{"compound": "wurtzite GaP", "method": "DFT-LDA", "electron effective mass m* [m0]": 0.17, "measured": "GaP (F-43m): electron mass 0.25 m_e (n-type, cyclotron mass, B along [100], pulsed-field cyclotron resonance)"}
{"compound": "HgBr", "space_group": "I4/mmm, No. 139", "system": "cell parameters taken from HgCl", "method": "r²SCAN+rVV10", "electron effective mass m* [m0]": 0.27}
{"compound": "Hf2TiGeO8", "space_group": "Cmmm, No. 65", "method": "r2SCAN meta-GGA", "electron effective mass m* [m0]": 1.12}
{"compound": "Al4CO4", "space_group": "Cmc21, No. 36", "system": "[010]–[100] shear strain: +2.25%", "method": "MGGAC", "electron effective mass m* [m0]": 0.41}
{"compound": "SrPbZr3O8", "space_group": "Cm, No. 8", "method": "DFT-LDA", "remark": "doubtful", "electron effective mass m* [m0]": 1.51}
{"compound": "K2Zn2STeSe", "space_group": "Cm", "method": "DFT (PBEsol)", "electron effective mass m* [m0]": 0.22}
{"compound": "Cu2GaAlS4", "space_group": "I-4", "method": "r2SCAN meta-GGA", "electron effective mass m* [m0]": 0.22}
{"compound": "Bi2Te3", "space_group": "P-3m1, No. 164", "system": "(0001) in-plane biaxial strain of +2%, no out-of-plane cell relaxation", "method": "mBEEF", "electron effective mass m* [m0]": 0.13, "measured": "unstrained Bi2Te3 (tetradymite, R-3m): electron mass 0.58 m_e (density-of-states)"}
{"compound": "Al4BP5", "space_group": "I-4m2, No. 119", "method": "r2SCAN meta-GGA", "electron effective mass m* [m0]": 0.38}
{"compound": "Mg2Zn2TeS3", "space_group": "Cm", "method": "r2SCAN meta-GGA", "electron effective mass m* [m0]": 0.20}
{"compound": "LiCdInSe3", "space_group": "Cm, No. 8", "system": "under biaxial strain of +2% in the (010) plane", "method": "DFT (PBEsol)", "electron effective mass m* [m0]": 0.14}
{"compound": "alpha-NiMoO4", "space_group": "C2/m", "system": "+1.6% biaxial strain in the (001) plane", "method": "HSE06 hybrid DFT", "remark": "doubtful", "electron effective mass m* [m0]": 3.87}
{"compound": "BiO2", "space_group": "C2/c, No. 15", "method": "optB88-vdW", "electron effective mass m* [m0]": 0.84}
{"compound": "YAgSSe", "space_group": "P21", "method": "AM05", "electron effective mass m* [m0]": 0.41}
{"compound": "BaReF6", "space_group": "R-3, No. 148", "method": "r2SCAN meta-GGA", "remark": "doubtful", "electron effective mass m* [m0]": 3.28}
{"compound": "ZrSi5C6", "space_group": "P-4m2", "method": "DFT-LDA", "electron effective mass m* [m0]": 0.83}